{"compound": "tetragonal CeCuAl3", "space_group": "I4mm", "method": "r2SCAN", "volumetric mass density [g/cm3]": 4.98}
{"compound": "W2MoTe2Se4", "space_group": "P3m1", "method": "r2SCAN+rVV10", "volumetric mass density [g/cm3]": 8.33}
{"compound": "Bi3AlO6", "space_group": "Cmc21", "method": "r2SCAN", "volumetric mass density [g/cm3]": 8.32}
{"compound": "tetragonal SmCo9Si2", "space_group": "I4_1/amd", "method": "r2SCAN", "volumetric mass density [g/cm3]": 8.25}